Compound; Space group; System; Functional; Remark; Result
monoclinic hafnium(IV) oxide; -; La–La complex (La_Hf–La_Hf), charge -1, spin 1/2, about C1 symmetry, nucleus: O with 2 Hf at 2.08 to 2.12 Å and 2 La at 2.38 to 2.39 Å, 2.52 Å from the atom with the most spin; PBEsol on HSE06 geometries; "this charge is never the stable one; the sign means little, as η is near 1"; ¹⁷O CQ 1.24 MHz
α-aluminum(III) oxide; No. 167; Os dopant on an Al site, charge +1, spin 1, about C1 symmetry, nucleus: O with 3 Al at 1.85 to 2.00 Å and 1 Os at 1.99 Å, 1.99 Å from the atom with the most spin; DFT-HSE06; "not fully relaxed; the sign means little, as η is near 1"; "¹⁷O CQ 3.94 MHz; η 0.96"
beta-Ga2O3; C2/m; Fe on Ga's site next to Ge on Ga's site, charge 0, spin 2, on the Ga site with 4 O at a mean 1.84 Å and the Ga site with 6 O at a mean 2.00 Å, about C1 symmetry, nucleus: O with 3 Ga at 1.85 to 2.06 Å and 1 Fe at 2.09 Å, 2.09 Å from the atom with the most spin, mean of 2 alike; r²SCAN on HSE06 geometries; the sign means little, as η is near 1; ¹⁷O CQ 3.09 MHz
rutile (titanium(IV) oxide); -; Re dopant on a Ti site, charge 0, spin 3/2, about D2h symmetry, nucleus: O with 3 Ti at 1.92 to 2.00 Å, 4.62 Å from the atom with the most spin, mean of 4 alike; DFT-HSE06; the sign means little, as η is near 1; "¹⁷O CQ -1.64 MHz; η 0.97"
m-zirconium(IV) oxide; -; Ge–O complex (Ge_Zr–O_i), charge +1, spin 1/2, about C1 symmetry, nucleus: O with 1 O at 1.32 Å and 2 Zr at 2.21 to 2.84 Å, part of the defect and with the most spin; DD-PBE0 on HSE06 geometries; the sign means little, as η is near 1; ¹⁷O CQ -14.4 MHz
cubic Y2O3; Ia-3; N on O's site next to a vacancy of Y, charge -1, spin 1/2, on the Y site with 6 O at a mean 2.28 Å, about C1 symmetry, nucleus: O with 4 Y at 2.26 to 2.34 Å, 2.89 Å from the atom with the most spin; r²SCAN on HSE06 geometries; this charge is never the stable one; "¹⁷O CQ -1.03 MHz; spin-up minus spin-down electron count in the atom's Voronoi cell 0.025 electrons"
ordered Hf0.5Zr0.5O2; No. 7; Ga–La complex (Ga_Hf–La_Zr), polar orthorhombic phase, Hf and Zr in alternate (001) planes, charge -1, spin 1/2, about C1 symmetry, nucleus: O with 1 Ga at 1.93 Å, 1 Zr at 2.10 Å, 1 O at 2.13 Å and 1 La at 2.43 Å, 2.13 Å from the atom with the most spin; DD-PBE0 on HSE06 geometries; "this charge is never the stable one; the sign means little, as η is near 1"; ¹⁷O CQ -6.26 MHz
hafnon (hafnium(IV) silicate); -; N–Si complex (N_O–Si_Hf), charge -2, spin 1/2, about C1 symmetry, nucleus: O with 2 Si at 1.64 to 1.77 Å and 1 Hf at 2.31 Å, 1.77 Å from the atom with the most spin; r²SCAN on HSE06 geometries; -; "¹⁷O CQ -4.40 MHz; spin-up minus spin-down electron count in the atom's Voronoi cell 0.050 electrons"
zirconium(IV) silicate; No. 141; N–vacancy complex (N_O–v_O), charge +2, spin 1/2, about Cs symmetry, nucleus: O with 1 Si at 1.63 Å and 2 Zr at 2.10 to 2.37 Å, 2.94 Å from the atom with the most spin, mean of 2 alike; r²SCAN on HSE06 geometries; -; "¹⁷O CQ -2.57 MHz; spin-up minus spin-down electron count in the atom's Voronoi cell 0.016 electrons"
periclase (magnesium monoxide); -; Li–N complex (Li_Mg–N_O), charge +1, spin 1/2, about C1 symmetry, nucleus: O with 5 Mg at 2.02 to 2.07 Å and 1 Li at 2.30 Å, 2.73 Å from the atom with the most spin; r²SCAN on HSE06 geometries; this charge is never the stable one; "¹⁷O CQ 1.07 MHz; spin-up minus spin-down electron count in the atom's Voronoi cell 0.029 electrons"